First-principles data

At the r2SCAN level, the (010) surface plane of CrB-type HfAl shows a surface energy γ of 1.88 J m⁻².
According to BEEF-vdW, monoclinic Sc2Zr2N3 [C2/m] (compare: mixture) has a formation energy calculated with the BEEF-vdW functional of -1.535 eV atom⁻¹, a BEEF-vdW ensemble standard deviation of the formation energy of 0.201 eV atom⁻¹, an ensemble uncertainty of the reaction energy for formation from the competing phases of 22 meV/atom and a fraction of the ensemble in which it is lower in energy than the mixture of competing phases of 0.00 %.
At the LDA level, the (100) surface plane of monoclinic Y6C2N [C2/m] shows a surface energy γ of 1.11 J m⁻².
According to r²SCAN+rVV10, the (110) surface plane of tetragonal NaSrMo2O6 [P4/mmm] has a surface energy γ of 1.41 J m⁻².
At the r²SCANh level, monoclinic Ba16NbP7O24N8 [Cm] shows a calculated energy gap of 4.69 eV.
At the r²SCAN+rVV10 level, Sr5Bi3N [I4/mcm] shows a density of 5.95 g/cm3, an energy above the convex hull of competing phases of 42 meV/atom and an energy of cohesion of 3.50 eV atom⁻¹.
According to r2SCAN, Ba2DyCu2CoO7 [Pmmm] has a K0 of 118 GPa.
According to r2SCAN, cubic Cu2Si [Fm-3m] has a cell volume per atom of 13.7 Å^3/atom.
According to r2SCAN, cubic La4Zn2O [Fd-3m] has a K0 of 56 GPa.
At the r2SCAN level, Zr2AlGe [P21/m] shows a cell volume per atom of 19.2 Å^3/atom.
At the r2SCAN level, hexagonal Zr6NiSn2 [P-62m] shows a cell volume per atom of 21.5 Å^3/atom.
According to r2SCAN, tetragonal Co4Pt5 [I4/mmm] has a density of 16.50 g/cm3, an energy above the convex hull of competing phases of 49 meV/atom, an energy of cohesion of 5.35 eV atom⁻¹ and a DOS at the Fermi level of 0.73 per eV per atom.
At the r²SCANh level, tetragonal Mg8BeZn7Si16As32 [I-4] shows a formation energy of -0.35 eV atom⁻¹.
According to r2SCAN, TbRh2Si2 [I4/mmm] has a formation energy of -1.20 eV atom⁻¹.
According to r2SCAN, monoclinic Hf3Zr2N4 [C2/m] has a modulus of rigidity of 125 GPa and an elastic modulus of 317 GPa.
At the r2SCAN level, BaPd2Au3 [P6/mmm] shows a K0 of 106 GPa.